Simulation summary

Formula & Space group & Case & Functional & Remark & γ$_{surf}$ [J/m^2] \\
\hline
Rh$_{2}$ScSb & No. 139 & (213) surface & r2SCAN meta-GGA & - & 1.30 \\
Sc$_{14}$Rb$_{4}$Se$_{14}$S$_{7}$ & No. 12 & (001) surface & r2SCAN meta-GGA & - & 0.25 \\
Ba4WO7 & P21/c & (10-1) surface & r2SCAN meta-GGA & - & 0.71 \\
SnGe$_{2}$ & No. 164 & (10$\bar{1}$4) surface & r2SCAN meta-GGA & - & 0.86 \\
AlRe$_{5}$WV$_{3}$ & No. 139 & (116) surface & r2SCAN meta-GGA & - & 3.58 \\
Ta$_{2}$TiN$_{5}$ & No. 63 & (021) surface & r2SCAN meta-GGA & - & 0.16 \\
Au$_{2}$MoNb$_{2}$ & No. 139 & (112) surface & r²SCAN+rVV10 & - & 2.23 \\
KBaSnTaO6 & F-43m & (311) surface & r2SCAN meta-GGA & may be polar & 1.52 \\
TiZnMgO$_{4}$ & No. 91 & (001) surface & r2SCAN meta-GGA & - & 1.23 \\
Cu$_{2}$CaO$_{4}$ & No. 88 & (001) surface & r2SCAN meta-GGA & - & 1.45 \\
GaZnCuCo & No. 216 & (110) surface & r2SCAN meta-GGA & - & 1.27 \\
Al$_{16}$Ga$_{15}$Ge$_{2}$As$_{31}$ & No. 160 & (11$\bar{2}$0) surface & r2SCAN meta-GGA & - & 0.97 \\
La$_{2}$CuSe$_{4}$O$_{12}$ & No. 14 & (101) surface & r²SCAN+U+rVV10 & - & 0.68 \\
Si$_{2}$O$_{3}$Se & No. 8 & (111) surface & r²SCAN+rVV10 & - & 1.06 \\
MgBe$_{2}$P$_{2}$O$_{8}$ & No. 146 & (21$\bar{3}$1) surface & r2SCAN meta-GGA & - & 0.94 \\
Ta$_{2}$InSe$_{4}$ & No. 25 & (010) surface & r²SCAN+rVV10 & - & 0.19 \\
Zr$_{2}$HfS & No. 86 & (120) surface & r2SCAN meta-GGA & - & 1.71 \\
LaSi2 & P4332 & (210) surface & r2SCAN meta-GGA & - & 0.70 \\
Pt$_{5}$MoSi & No. 123 & (113) surface & r2SCAN meta-GGA & - & 1.66 \\
ReMo$_{5}$CuCa$_{17}$O$_{36}$ & No. 1 & (1$\bar{2}$0) surface & r2SCAN meta-GGA & may be polar & 0.85 \\
W$_{3}$TaAl$_{3}$N$_{8}$ & No. 194 & (10$\bar{1}$3) surface & r2SCAN meta-GGA & may be polar & 2.65 \\
Cu4In3Ga5 & P4/mbm & (101) surface & DFT (PBEsol) & - & 0.53 \\
La2AlRhO6 & P21/c & (21-1) surface & r2SCAN meta-GGA & - & 1.43 \\
CaNiSb2 & I-42d & (110) surface, no spin & r²SCAN+rVV10 & - & 0.14 \\